Calculations on Zn0.25Cd0.75Se/Zn0.125Mg0.875Se on Zn0.25Cd0.75Se(001) with HSE06 + SOC yield a conduction band offset (Zn0.125Mg0.875Se relative to Zn0.25Cd0.75Se) of 0.985 eV, a valence band offset (Zn0.25Cd0.75Se relative to Zn0.125Mg0.875Se) of 0.679 eV, a theoretical E_g(Zn0.25Cd0.75Se) of 1.54 eV and a theoretical E_g(Zn0.125Mg0.875Se) of 3.20 eV.
With HSE06 + SOC, we obtain for Cd0.8125Zn0.1875Se/Cd0.5Mg0.5S0.25Se0.5Te0.25 on a (001) GaSb substrate a conduction band offset (Cd0.5Mg0.5S0.25Se0.5Te0.25 relative to Cd0.8125Zn0.1875Se) of 0.557 eV, a valence band offset (Cd0.8125Zn0.1875Se relative to Cd0.5Mg0.5S0.25Se0.5Te0.25) of 0.00149 eV, a theoretical E_g(Cd0.8125Zn0.1875Se) of 1.44 eV and a theoretical E_g(Cd0.5Mg0.5S0.25Se0.5Te0.25) of 2.00 eV.
With HSE06 + SOC, we obtain for In0.75Ga0.25As0.625P0.375/Al0.5In0.5As on a (001) In0.625Al0.375As substrate a conduction band offset (Al0.5In0.5As relative to In0.75Ga0.25As0.625P0.375) of 0.461 eV, a valence band offset (In0.75Ga0.25As0.625P0.375 relative to Al0.5In0.5As) of 0.119 eV, a theoretical E_g(In0.75Ga0.25As0.625P0.375) of 0.772 eV and a theoretical E_g(Al0.5In0.5As) of 1.35 eV.
With HSE06 + SOC, we obtain for Ge/Ge0.96875Si0.03125 on a (001) Si substrate a conduction band offset (Ge0.96875Si0.03125 relative to Ge) of -0.0173 eV, a valence band offset (Ge relative to Ge0.96875Si0.03125) of 0.0449 eV, a theoretical E_g(Ge) of 0.455 eV and a theoretical E_g(Ge0.96875Si0.03125) of 0.483 eV.
With HSE06 + SOC, we obtain for In0.25Al0.1875Ga0.5625As/In0.5625Al0.4375As0.375P0.625 on a (001) GaAs substrate a conduction band offset (In0.5625Al0.4375As0.375P0.625 relative to In0.25Al0.1875Ga0.5625As) of 0.285 eV, a valence band offset (In0.25Al0.1875Ga0.5625As relative to In0.5625Al0.4375As0.375P0.625) of 0.396 eV, a theoretical E_g(In0.25Al0.1875Ga0.5625As) of 1.26 eV and a theoretical E_g(In0.5625Al0.4375As0.375P0.625) of 1.95 eV.
Calculations on AlAs0.5625P0.4375/In0.1875Ga0.8125As on GaAs(001) with HSE06 + SOC yield a conduction band offset (In0.1875Ga0.8125As relative to AlAs0.5625P0.4375) of -0.0764 eV, a valence band offset (AlAs0.5625P0.4375 relative to In0.1875Ga0.8125As) of -0.803 eV, a theoretical E_g(AlAs0.5625P0.4375) of 1.91 eV and a theoretical E_g(In0.1875Ga0.8125As) of 1.03 eV.
Calculations on In0.75Ga0.25As0.75P0.25/Al0.25In0.75As on a (001) InP substrate with HSE06 + SOC yield a conduction band offset (Al0.25In0.75As relative to In0.75Ga0.25As0.75P0.25) of 0.185 eV, a valence band offset (In0.75Ga0.25As0.75P0.25 relative to Al0.25In0.75As) of -0.00492 eV, a theoretical E_g(In0.75Ga0.25As0.75P0.25) of 0.698 eV and a theoretical E_g(Al0.25In0.75As) of 0.878 eV.
Calculations on Ge0.5Si0.5/Sn0.125Si0.875 on a (001) Ge0.5Si0.5 substrate with HSE06 + SOC yield a conduction band offset (Sn0.125Si0.875 relative to Ge0.5Si0.5) of -0.161 eV, a valence band offset (Ge0.5Si0.5 relative to Sn0.125Si0.875) of 0.0367 eV, a theoretical E_g(Ge0.5Si0.5) of 0.968 eV and a theoretical E_g(Sn0.125Si0.875) of 0.844 eV.
Calculations on MgS/ZnS0.5Se0.5 on ZnSe(110) with HSE06 + SOC yield a conduction band offset (ZnS0.5Se0.5 relative to MgS) of -0.677 eV, a valence band offset (MgS relative to ZnS0.5Se0.5) of -1.40 eV, a theoretical E_g(MgS) of 4.54 eV and a theoretical E_g(ZnS0.5Se0.5) of 2.47 eV.
Calculations on GaAs/AlP0.25As0.75 on a (110) GaAs substrate with HSE06 + SOC yield a conduction band offset (AlP0.25As0.75 relative to GaAs) of 0.00933 eV, a valence band offset (GaAs relative to AlP0.25As0.75) of 0.668 eV, a theoretical E_g(GaAs) of 1.30 eV and a theoretical E_g(AlP0.25As0.75) of 1.98 eV.
Calculations on In0.125Al0.875As0.125P0.0625Sb0.8125/In0.3125Al0.3125Ga0.375As0.5Sb0.5 on a (001) InAs substrate with HSE06 + SOC yield a conduction band offset (In0.3125Al0.3125Ga0.375As0.5Sb0.5 relative to In0.125Al0.875As0.125P0.0625Sb0.8125) of -0.570 eV, a valence band offset (In0.125Al0.875As0.125P0.0625Sb0.8125 relative to In0.3125Al0.3125Ga0.375As0.5Sb0.5) of -0.111 eV, a theoretical E_g(In0.125Al0.875As0.125P0.0625Sb0.8125) of 1.46 eV and a theoretical E_g(In0.3125Al0.3125Ga0.375As0.5Sb0.5) of 0.775 eV.
Calculations on Al0.1875In0.8125As/InP on a (001) InP substrate with HSE06 + SOC yield a conduction band offset (InP relative to Al0.1875In0.8125As) of 0.201 eV, a valence band offset (Al0.1875In0.8125As relative to InP) of 0.432 eV, a theoretical E_g(Al0.1875In0.8125As) of 0.751 eV and a theoretical E_g(InP) of 1.38 eV.
Calculations on Cd0.8125Zn0.1875Se/Hg0.125Cd0.8125Mg0.0625S0.9375Se0.0625 on a (001) InP substrate with HSE06 + SOC yield a conduction band offset (Hg0.125Cd0.8125Mg0.0625S0.9375Se0.0625 relative to Cd0.8125Zn0.1875Se) of -0.0767 eV, a valence band offset (Cd0.8125Zn0.1875Se relative to Hg0.125Cd0.8125Mg0.0625S0.9375Se0.0625) of 0.479 eV, a theoretical E_g(Cd0.8125Zn0.1875Se) of 1.46 eV and a theoretical E_g(Hg0.125Cd0.8125Mg0.0625S0.9375Se0.0625) of 1.86 eV.
Calculations on AlSb0.8125As0.1875/Ga0.5Al0.5Sb on a (001) GaSb substrate with HSE06 + SOC yield a conduction band offset (Ga0.5Al0.5Sb relative to AlSb0.8125As0.1875) of 0.0633 eV, a valence band offset (AlSb0.8125As0.1875 relative to Ga0.5Al0.5Sb) of -0.320 eV, a theoretical E_g(AlSb0.8125As0.1875) of 1.44 eV and a theoretical E_g(Ga0.5Al0.5Sb) of 1.18 eV.
With HSE06 + SOC, we obtain for Ge/Zn0.5Cd0.5S on GaAs(110) (remark: this method failed a lab check: barrier for electrons) a conduction band offset (Zn0.5Cd0.5S relative to Ge) of -0.202 eV.
With HSE06 + SOC, we obtain for In0.5625Ga0.4375As/In0.75Al0.25As0.25P0.75 on InP(001) a conduction band offset (In0.75Al0.25As0.25P0.75 relative to In0.5625Ga0.4375As) of 0.521 eV, a valence band offset (In0.5625Ga0.4375As relative to In0.75Al0.25As0.25P0.75) of 0.432 eV, a theoretical E_g(In0.5625Ga0.4375As) of 0.601 eV and a theoretical E_g(In0.75Al0.25As0.25P0.75) of 1.55 eV.
As measured, the interface of AlSb with InAs has a conduction band offset of 1.3 eV (AlSb's edge is the higher) and a valence band offset of 0.13 eV (in size). Calculations on AlSb/InAs on a (110) AlSb substrate with HSE06 + SOC yield a conduction band offset (InAs relative to AlSb) of -1.55 eV, a valence band offset (AlSb relative to InAs) of 0.145 eV, a theoretical E_g(AlSb) of 1.54 eV and a theoretical E_g(InAs) of 0.135 eV.
Experiment gives the interface of AlP with GaP (zincblende) a valence band offset of 0.55 eV (GaP's edge is the higher). Calculations on GaP/AlP on GaAs0.75P0.25(110) with HSE06 + SOC yield a conduction band offset (AlP relative to GaP) of -0.426 eV, a valence band offset (GaP relative to AlP) of 0.585 eV, a theoretical E_g(GaP) of 1.94 eV and a theoretical E_g(AlP) of 2.10 eV.
With HSE06 + SOC, we obtain for Si0.53125Ge0.34375Sn0.125/Ge0.96875Si0.03125 on a (110) Si0.5Ge0.5 substrate a conduction band offset (Ge0.96875Si0.03125 relative to Si0.53125Ge0.34375Sn0.125) of 0.282 eV, a valence band offset (Si0.53125Ge0.34375Sn0.125 relative to Ge0.96875Si0.03125) of -0.210 eV, a theoretical E_g(Si0.53125Ge0.34375Sn0.125) of 0.525 eV and a theoretical E_g(Ge0.96875Si0.03125) of 0.597 eV.
With HSE06 + SOC, we obtain for ZnSe/Cd0.6875Mg0.3125S0.9375Se0.0625 on a (001) ZnSe substrate a conduction band offset (Cd0.6875Mg0.3125S0.9375Se0.0625 relative to ZnSe) of -0.472 eV, a valence band offset (ZnSe relative to Cd0.6875Mg0.3125S0.9375Se0.0625) of 0.729 eV, a theoretical E_g(ZnSe) of 2.32 eV and a theoretical E_g(Cd0.6875Mg0.3125S0.9375Se0.0625) of 2.58 eV.
Calculations on Al0.6875Ga0.3125As/GaAs on In0.625Ga0.375P(001) with HSE06 + SOC yield a conduction band offset (GaAs relative to Al0.6875Ga0.3125As) of -0.325 eV, a valence band offset (Al0.6875Ga0.3125As relative to GaAs) of -0.412 eV, a theoretical E_g(Al0.6875Ga0.3125As) of 1.88 eV and a theoretical E_g(GaAs) of 1.14 eV.
Calculations on Cd0.375Zn0.625Se/ZnTe0.6875S0.3125 on a (001) InP substrate with HSE06 + SOC yield a conduction band offset (ZnTe0.6875S0.3125 relative to Cd0.375Zn0.625Se) of 0.609 eV, a valence band offset (Cd0.375Zn0.625Se relative to ZnTe0.6875S0.3125) of -0.653 eV, a theoretical E_g(Cd0.375Zn0.625Se) of 1.80 eV and a theoretical E_g(ZnTe0.6875S0.3125) of 1.75 eV.
Calculations on InP0.5625As0.4375/In0.75Al0.25As0.5P0.5 on a (001) In0.75Al0.25As substrate with HSE06 + SOC yield a conduction band offset (In0.75Al0.25As0.5P0.5 relative to InP0.5625As0.4375) of 0.295 eV, a valence band offset (InP0.5625As0.4375 relative to In0.75Al0.25As0.5P0.5) of 0.0505 eV, a theoretical E_g(InP0.5625As0.4375) of 0.864 eV and a theoretical E_g(In0.75Al0.25As0.5P0.5) of 1.21 eV.
With HSE06 + SOC, we obtain for GaAs/Al0.9375Ga0.0625As0.875P0.125 on a (001) GaAs substrate a conduction band offset (Al0.9375Ga0.0625As0.875P0.125 relative to GaAs) of 0.0658 eV, a valence band offset (GaAs relative to Al0.9375Ga0.0625As0.875P0.125) of 0.594 eV, a theoretical E_g(GaAs) of 1.30 eV and a theoretical E_g(Al0.9375Ga0.0625As0.875P0.125) of 1.96 eV.
With HSE06 + SOC, we obtain for Ga0.3125Al0.6875As/Ga0.625In0.375As on a (001) GaAs substrate a conduction band offset (Ga0.625In0.375As relative to Ga0.3125Al0.6875As) of -0.594 eV, a valence band offset (Ga0.3125Al0.6875As relative to Ga0.625In0.375As) of -0.537 eV, a theoretical E_g(Ga0.3125Al0.6875As) of 1.95 eV and a theoretical E_g(Ga0.625In0.375As) of 0.823 eV.
Calculations on Ge0.4375Si0.5625/Sn0.09375Si0.90625 on a (110) Si substrate with HSE06 + SOC yield a conduction band offset (Sn0.09375Si0.90625 relative to Ge0.4375Si0.5625) of -0.241 eV, a valence band offset (Ge0.4375Si0.5625 relative to Sn0.09375Si0.90625) of 0.0399 eV, a theoretical E_g(Ge0.4375Si0.5625) of 0.752 eV and a theoretical E_g(Sn0.09375Si0.90625) of 0.550 eV.
With a dielectric-dependent hybrid + SOC, we obtain for PbHf0.75Sn0.25O3/La0.5Y0.5ScO3 on LaScO3(001) (remark: this method failed a lab check: barrier for electrons) a conduction band offset (La0.5Y0.5ScO3 relative to PbHf0.75Sn0.25O3) of 2.01 eV.
Calculations on Ga0.875In0.125P/Ga0.0625Al0.9375P on a (110) GaP substrate with HSE06 + SOC yield a conduction band offset (Ga0.0625Al0.9375P relative to Ga0.875In0.125P) of -0.470 eV, a valence band offset (Ga0.875In0.125P relative to Ga0.0625Al0.9375P) of 0.633 eV, a theoretical E_g(Ga0.875In0.125P) of 2.03 eV and a theoretical E_g(Ga0.0625Al0.9375P) of 2.19 eV.
Experiment gives the interface of ZnS0.25Se0.75 with ZnSe a conduction band offset of 10 meV (in size) and a valence band offset of 170 meV (in size). With HSE06 + SOC, we obtain for ZnSe0.75S0.25/ZnSe on a (001) ZnSe substrate a conduction band offset (ZnSe relative to ZnSe0.75S0.25) of -0.0261 eV, a valence band offset (ZnSe0.75S0.25 relative to ZnSe) of -0.0820 eV, a theoretical E_g(ZnSe0.75S0.25) of 2.43 eV and a theoretical E_g(ZnSe) of 2.32 eV.
With HSE06 + SOC, we obtain for In0.9375Ga0.0625As0.8125Sb0.1875/In0.1875Al0.8125As0.0625Sb0.9375 on a (001) GaSb substrate a conduction band offset (In0.1875Al0.8125As0.0625Sb0.9375 relative to In0.9375Ga0.0625As0.8125Sb0.1875) of 1.34 eV, a valence band offset (In0.9375Ga0.0625As0.8125Sb0.1875 relative to In0.1875Al0.8125As0.0625Sb0.9375) of -0.109 eV, a theoretical E_g(In0.9375Ga0.0625As0.8125Sb0.1875) of 0.147 eV and a theoretical E_g(In0.1875Al0.8125As0.0625Sb0.9375) of 1.38 eV.
Experimentally, the interface of Si with Ge has a conduction band offset of 0.05 eV (in size, (001) face, Ge deposited by CVD on (001) Si, probably not pseudomorphic, reverse-bias capacitance) and a valence band offset of 0.4 eV (Ge's edge is the higher, inferred from common Al2O3 conduction band reference, not a direct heterojunction, internal photoemission). Calculations on Ge/Si on a (110) Si0.3125Ge0.6875 substrate with HSE06 + SOC yield a conduction band offset (Si relative to Ge) of -0.420 eV, a valence band offset (Ge relative to Si) of 0.721 eV, a theoretical E_g(Ge) of 0.624 eV and a theoretical E_g(Si) of 0.926 eV.
Calculations on Ga0.5625In0.4375Sb/Al0.875In0.125Sb on a (001) InAs substrate with HSE06 + SOC yield a conduction band offset (Al0.875In0.125Sb relative to Ga0.5625In0.4375Sb) of 0.518 eV, a valence band offset (Ga0.5625In0.4375Sb relative to Al0.875In0.125Sb) of 0.464 eV, a theoretical E_g(Ga0.5625In0.4375Sb) of 0.333 eV and a theoretical E_g(Al0.875In0.125Sb) of 1.32 eV.